DFT results

With MVS, we obtain for the (010) face of TeSe in P212121, no. 19 (thickness t = 16.4 Å) (remark: doubtful) a near-Fermi-level density of states (DOS, window half-width ≈ 0.2 eV) of 0.232 states/eV per atom.

Calculations on a 2D sheet of ordered MoS1.5Te0.5 in P2/m, no. 10 (2L) with LDA yield a VBM depth below vacuum of 4.67 eV.

Calculations on the (010) face of yttrium silver silicide Y3Ag2Si4 in C2/m, no. 12 (thickness t = 4.2 Å) with PBEsol yield a surface energy per unit area of 1.32 J m-2.

With PBEsol+D3, we obtain for Cu substituting for Mg in Mg2InSbN4 in Pmn21 (1 in 8) a total magnetic moment per cell of 1 μ_B and a maximum atom-resolved spin moment of 0.453 μ_B.

Calculations on the (10-10) face of SrNiCu2 intermetallic in R-3m, no. 166 (thickness t = 7.1 Å) with r2SCAN yield a workfunction of 3.55 eV.

Calculations on a Hf substitutional on La (Hf_La) (8-fold site) in La5CuBi3 intermetallic in P63/mcm, no. 193 (1/20 substitution) with r2SCAN (remark: doubtful: a missing or small moment may come from starting with too little spin, or none) yield a near-Fermi-level density of states (DOS, window half-width ≈ 0.4 eV) of 0.993 states/eV per atom.

Calculations on FrCsTeCl6 in F-43m with PBEsol yield a static dielectric constant κ of 7.3.

Calculations on Zr5NbAu2 intermetallic in P-4m2, no. 115 with PBEsol yield an enthalpy of formation of -0.35 eV atom⁻¹.

With PBEsol, we obtain for the rubidium ruthenium fluoride RbRuF6 in R-3m, no. 166 a net magnetization of 0.38 Bohr magnetons per atom.

Calculations on a vanadium substitutional on La in fergusonite LaNbO4 in C2/c, no. 15 (1/4 substitution) with PBEsol (remark: doubtful: differences from other cells or methods may come from unequal k-meshes, smearings or other settings) yield a maximum atom-resolved spin moment of 1.607 μ_B.

With LDA, we obtain for a N substitutional on B (N_B) (4-fold site) in magnesium boride MgB4 in Pnma, no. 62 (1/32 substitution) a calculated largest gap near EF of 0.417 eV and a calculated HOMO-LUMO gap of 0.417 eV.

With optPBE-vdW, we obtain for the (11-20) face of yttrium selenide Y3Se2 in R-3m, no. 166 (thickness t = 7.8 Å) a workfunction of 3.17 eV.

With mBEEF, we obtain for the (101) surface of Ca4SnP in P4/mmm (16.4 Å film) a near-Fermi-level density of states (DOS, window half-width ≈ 0.2 eV) of 0.356 states/eV per atom.

Calculations on LiZrSe2 in P-3m1 with PET-OMAD-S (machine-learned potential) yield a V/N of 19.4 Å^3/atom.

With r2SCAN, we obtain for the (100) face of PdTl2Br2Cl4 in I4/mmm, no. 139 (thickness t = 10.4 Å) a calculated direct gap Eg,dir of 1.027 eV.

With r2SCAN, we obtain for Zn substituting for Si in chalcopyrite MgSiAs2 in I-42d (1 in 10) a ΔE_sub of 1.60 eV.